Simulation summary

According to hybrid DFT (HSE06), Li in an interstitial position in rhombohedral antimony(III) telluride (remark: a lower state may be missing; this method missed its lab check) has a most positive stable charge of 1 e and a minimum stable charge q_min of 0.00 e.
According to DD-RSH-CAM, a Ba substitutional on Nb in B-niobium(V) oxide has a most positive stable charge of 3 e and a minimum stable charge q_min of -3 e.
At the r2SCAN+rVV10 with HSE06 band edges level, a Sr substitutional on Ge in cristobalite-like germanium diselenide [I4̄2d] shows a most positive stable charge of 2 e and a minimum stable charge q_min of -2 e.
At the hybrid DFT (HSE06) level, a Re substitutional on B in Al₇BN₈ [Cm] (atomically ordered alloy) (remark: a charge may not be stable) shows a most positive stable charge of 4 e.
At the r2SCAN with HSE06 band edges level, a H substitutional on As in AlGa₇As₈ [F4̄3m] (ordered-alloy host, Wyckoff position 16e, coordinated by 4 Ga atoms (mean bond length 2.46 Å)) shows a most positive stable charge of 2 e and a minimum stable charge q_min of -2 e.
At the hybrid DFT (HSE06) level, a K substitutional on Ba in rhombohedral BTO (remark: not checked against measurements) shows a most positive stable charge of 1 e and a minimum stable charge q_min of -1 e.
According to r2SCAN+rVV10 with HSE06 band edges, Pd in an interstitial position in Al₄Sb₃As [P4̄3m] (atomically ordered alloy) (remark: a lower state may be missing) has a most positive stable charge of 1 e and a minimum stable charge q_min of 0.00 e.
According to hybrid DFT (HSE06), a Ca substitutional on Al in Al₃InP₄ [P4̄3m] (atomically ordered alloy) (remark: a further charge may be stable; not checked against measurements) has a most positive stable charge of 0.00 e and a minimum stable charge q_min of -1 e.
According to r2SCAN with HSE06 band edges, a Co substitutional on Al in AlGa₃P₄ [P4̄3m] (atomically ordered alloy) (remark: this method missed its lab check) has a most positive stable charge of 1 e.
According to r2SCAN with HSE06 band edges, Sb on Mg's site in MgAl2O4 spinel [Fd-3m] has a most positive stable charge of 3 e and a minimum stable charge q_min of -1 e.
At the hybrid DFT (HSE06) level, Cu on Zn's site in Zn4SeS3 [P-43m] (an ordered alloy) (remark: a further charge may be stable; this method missed its lab check) shows a most positive stable charge of 0.00 e and a minimum stable charge q_min of -1 e.
According to hybrid DFT (HSE06), a Li substitutional on As in α-arsenic tritelluride (4i lattice site, nearest-neighbour shell of 3 Te atoms, mean separation 2.67 Å) (remark: a further charge may be stable; this method missed its lab check) has a most positive stable charge of 0.00 e and a minimum stable charge q_min of -2 e.
At the r2SCAN+rVV10 with HSE06 band edges level, a Se substitutional on Sb in Al₂SbAs [P4̄m2] (atomically ordered alloy) (remark: this method missed its lab check) shows a most positive stable charge of 1 e and a minimum stable charge q_min of 0.00 e.
At the hybrid DFT (HSE06) level, Pd in an interstitial position in AlIn₃As₄ [P4̄3m] (atomically ordered alloy) (remark: a lower state may be missing; this method missed its lab check) shows a most positive stable charge of 1 e and a minimum stable charge q_min of 0.00 e.
According to DD-RSH-CAM, vanadium (V, which isn't a vacancy) on In's site in InAl3As4 [P-43m] (an ordered alloy) (remark: this method missed its lab check) has a most positive stable charge of 0.00 e and a minimum stable charge q_min of -1 e.
At the DD-RSH-CAM level, a Pd substitutional on Ta in anosovite-type tantalum(V) nitride (at the 4c position, 6 × N at ⟨d⟩ = 2.08 Å) (remark: a further charge may be stable) shows a most positive stable charge of 3 e.
At the r2SCAN+rVV10 with HSE06 band edges level, a Pd substitutional on Hf in 1T-hafnium disulphide [P3̄m1] (remark: a further charge may be stable) shows a most positive stable charge of 0.00 e.